Computed values

According to a photodiode's simulation (drift-diffusion, with HSE06's gap and carriers and r2SCAN+rVV10's spectrum), As4 Cd1 Ga2 Ge1 in Pmn2₁, orthorhombic (wavelength: 850, thickness: 800, diameter: 10, bias: 2.8, gap: HSE06, bands: hse06) has a photodetector bandwidth of 83.28 GHz, a photodiode quantum efficiency (QE) at 850 nm of 91 %, a product of 3 dB bandwidth and QE of 75.73 GHz and a photodiode saturation current density of 30093.7 A/cm².
According to linear response in r2SCAN, Al2 H2 N9 Ti6 in P3̄m1, trigonal (spin-orbit: if heavy) has a dimensionless e-ph coupling constant of 0.67.